{"formula": "bixbyite In2O3", "sg": "Ia-3", "case": "Fe on In's site, charge +2, spin 3/2, on the In site with 6 O at a mean 2.18 Å, about S6 symmetry, nucleus: O with 4 In at 2.10 to 2.27 Å, 4.04 Å from the atom with the most spin, mean of 6 alike", "xc": "PBEsol on HSE06 geometries", "Fermi contact hyperfine coupling a_iso of ¹⁷O [MHz]": -1.35, "oxygen-17 anisotropic hyperfine constant b, defined by A∥ = a + 2b [MHz]": -0.87, "quadrupolar coupling constant χ of oxygen-17 [MHz]": -1.62, "atomic spin population (Voronoi partitioning) [electrons]": 0.029}